According to LDA, a sheet of Si2CO2 (I-4m2) (1 layer) has an EA of 4.87 eV. According to r2SCAN, a neutral H interstitial in Ga3Al2P2As3 (R3m) (30-atom cell, from the pure elements) (remark: doubtful: it includes the strain energy of another functional's geometry) has a formation energy E_f of 2.02 eV. According to r2SCAN+rVV10, MoAlB MAB phase (Cmcm) has a N(E) within ~0.2 eV of E_F of 0.208 states/eV per atom. At the r2SCAN level, cubic SrTiO3 (Pm-3m) shows a calculated bandgap energy of 2.23 eV. As measured, it has a band gap of 3.3 eV (cubic perovskite, indirect, approximate).